Computed values

Task: estimate the r2SCANh result for CaLa12Ag3Ge4S28 (space group P3) (remark: the magnetic order is undecided).
Answer: maximum on-site magnetic moment 0.16 Bohr magnetons and saturation magnetic polarisation J_s 0.01 T

Q: What does PBEsol give for InAlO2 (space group R-3m)?
A: The density ρ is 6.16 g/cm3, the decomposition energy (negative if stable) is 64 meV per atom and the density of states at the Fermi level is 0.01 per eV per atom.

Task: estimate the r2SCAN result for Sr2HfO4 (space group P42/ncm).
Answer: bulk modulus B_0 129 GPa

Q: What does r2SCAN+rVV10 give for the (001) face of Mn5GeSi2 (space group Cmcm)?
A: The WF is 4.17 eV.